Simulation summary

With r²SCAN, we obtain for Sr₂AgCd (P2₁/m) a density of 4.864 g/cm³, a mean distance to the nearest neighbour of 3.165 Å, a lattice constant a of 6.543 Å, a lattice constant b of 4.771 Å, a lattice constant c of 9.231 Å and a β of the conventional cell of 110.4 °.
Calculations on Na₅PO₄Te (P4/nmm) with HSE06 yield a density of 2.677 g/cm³, a mean distance to the nearest neighbour of 2.021 Å, a lattice constant a of 7.272 Å, a lattice constant c of 7.917 Å and a mean distance from the Na site to its first shell of neighbours of 2.315 Å.
Calculations on InSbS₂ (P4/mmm) with r²SCAN yield a density of 5.367 g/cm³, a mean distance to the nearest neighbour of 2.800 Å, a lattice constant a of 4.076 Å, a lattice constant c of 5.600 Å and a mean distance from the S site to its 6 nearest neighbours of 2.855 Å.
Calculations on Cs2GeCl3Br (I4mm) with r²SCAN yield a density of 3.524 g/cm³, a mean distance to the nearest neighbour of 2.935 Å, a lattice constant a of 5.288 Å, a lattice constant c of 17.68 Å and a mean distance from the Ge site to its 6 nearest neighbours of 2.681 Å.
Calculations on VW₃S₂Se₆ (P6̄m2) with rev-vdW-DF2 yield a density of 7.974 g/cm³, a mean distance to the nearest neighbour of 2.490 Å, a lattice constant a of 3.269 Å, a lattice constant c of 25.66 Å and a mean distance from the V site to its 6 nearest neighbours of 2.481 Å.
Calculations on W₂Ru₇Co (P3m1) with r²SCAN yield a density of 13.67 g/cm³, a mean distance to the nearest neighbour of 2.633 Å, a lattice constant a of 2.721 Å, a lattice constant c of 21.49 Å and a mean distance from the W site to its 12 nearest neighbours of 2.716 Å.
With r²SCAN, we obtain for LiYbCd (P6̄m2) a density of 6.466 g/cm³, a mean distance to the nearest neighbour of 3.006 Å, a lattice constant a of 4.922 Å, a lattice constant c of 10.74 Å and a mean distance from the Cd site to its 3 nearest neighbours of 2.843 Å.
Calculations on Nb₁₁Ta (Cmmm) with r²SCAN yield a density of 9.234 g/cm³, a mean distance to the nearest neighbour of 2.851 Å, a lattice constant a of 4.674 Å, a lattice constant b of 14.03 Å, a lattice constant c of 6.597 Å and a mean distance from the Ta site to its 8 nearest neighbours of 2.868 Å.
With rVV10, we obtain for C₂₆H₁₂Se₈ (P1̄) a density of 2.535 g/cm³, a mean distance to the nearest neighbour of 1.320 Å, a lattice constant a of 6.395 Å, a lattice constant b of 13.52 Å, a lattice constant c of 15.27 Å and a mean distance from the Se site to its 2 nearest neighbours of 1.904 Å.
With PBEsol, we obtain for Bi₂Te₃ (I4₁md) a density of 7.376 g/cm³, a mean distance to the nearest neighbour of 2.983 Å, a lattice constant a of 7.421 Å, a lattice constant c of 13.09 Å and a mean distance from the Bi site to its 4 nearest neighbours of 3.055 Å. As measured, Bi2Te3 (R-3m) has a density of 7.7 g/cm³ (300 K).
Calculations on Pb₄GeS₂Se₃ (R3̄m) with HSE06 yield a density of 7.463 g/cm³, a mean distance to the nearest neighbour of 2.957 Å, a lattice constant a of 4.223 Å, a lattice constant c of 51.98 Å and a mean distance from the Ge site to its 6 nearest neighbours of 2.871 Å.
Calculations on fluorite-type SnO2 (Fm-3m) with HSE06 yield a density of 7.755 g/cm³, a mean distance to the nearest neighbour of 2.188 Å, a lattice constant a of 5.054 Å and a shortest distance from Sn to another atom of 2.188 Å. Experiment gives SnO2 (cassiterite, P42/mnm) a density of 6.9 g/cm³ (specific gravity).